crystal & space group & system & theory & result \\
\hline
Sc₂ZrO(112̄0) surface & P6₃/mmc & 4.7 Å thick layer & r²SCAN & DOS near E_F (about ±0.2 eV) 1.255 states/eV per atom \\
VMo(110) surface & Pm3̄m & 8.6 Å thick layer & HISS+SOC & DOS near E_F (about ±0.2 eV) 0.538 states/eV per atom \\
NbRh & - & (101)-oriented slab, ca. 11 Å thick, outermost niobium exchanged for tantalum & HSEsol & DOS near E_F (about ±0.2 eV) 0.466 states/eV per atom \\
La₃Cu₂(101) surface & I4/mmm & 3.6 Å thick layer & r²SCAN & DOS near E_F (about ±0.2 eV) 1.608 states/eV per atom \\
La₄Pd₂Sn₅(110) surface & C2/m & 8.6 Å thick layer & vdW-DF-C09 & DOS near E_F (about ±0.2 eV) 0.679 states/eV per atom \\
MgPd₂As(001) surface & Cmcm & 3.6 Å thick layer & PBEsol & DOS near E_F (about ±0.2 eV) 0.421 states/eV per atom \\
Sc₃Co₂Si₄ & C2/m & - & PBEsol & DOS near E_F (about ±0.2 eV) 0.595 states/eV per atom; modulus of rigidity (Hill average) 82.56 GPa; VRH-averaged elastic modulus E 205.6 GPa; Poisson's ratio (Hill) 0.245; v_L (polycrystal) 7.378 km/s; shear sound speed (polycrystalline) 4.287 km/s \\
Sc5Ru4Rh & P4/mmm & (101) surface, 9.3 Å film & PBEsol & DOS near E_F (about ±0.2 eV) 0.915 states/eV per atom \\
TaW₄Ir₅(110) surface & P4/mmm & 3.9 Å thick layer & PBEsol & DOS near E_F (about ±0.2 eV) 0.953 states/eV per atom \\
Y₆CSe₃S₂(010) surface & C2/m & 11.6 Å thick layer & r²SCAN & DOS near E_F (about ±0.2 eV) 0.581 states/eV per atom \\
TaSn₂(112̄0) surface & P6₂22 & 6.2 Å thick layer & r²SCAN & DOS near E_F (about ±0.2 eV) 0.870 states/eV per atom \\
BaTiNiAs2 & - & (100) film, about 12 Å thick, with Ta for the outermost Ti & HSE06 & DOS near E_F (about ±0.2 eV) 0.186 states/eV per atom; spin polarisation near the Fermi level 23.66 %; maximum spin magnetic moment on a single atom 0.864 Bohr magnetons \\
Y₃Sc₇(010) surface & C2/m & 9.4 Å thick layer & LDA & DOS near E_F (about ±0.2 eV) 2.477 states/eV per atom \\
CaLa4N4 & I4/m & (001) surface, 5.3 Å film & r²SCAN & DOS near E_F (about ±0.2 eV) 0.405 states/eV per atom \\
Ta₂WAl & P4/mmm & - & vdW-DF3-opt2 & DOS near E_F (about ±0.2 eV) 0.566 states/eV per atom; Fermi-surface average of v_F 3.704 10⁵ m/s \\
HfTa3C2As2 & P3m1 & - & rev-vdW-DF2 & DOS near E_F (about ±0.2 eV) 0.257 states/eV per atom \\